Formula; Space group; Method; Result
TiAgIn; Cmcm; r2SCAN; "3d-projected electron count per Ti site in the occupied bands 2.9; occupied Ti 3d band center relative to the Fermi level -1.53 eV; 4d-projected electron count per Ag site in the occupied bands 9.8; occupied Ag 4d band center relative to the Fermi level -5.04 eV; 5s-projected electron count per In site in the occupied bands 1.2; occupied In 5s band center relative to the Fermi level -6.29 eV"
monoclinic MnScCl5; No. 15; r2SCAN+U+rVV10; net magnetic moment μ 0.00 μ_B/atom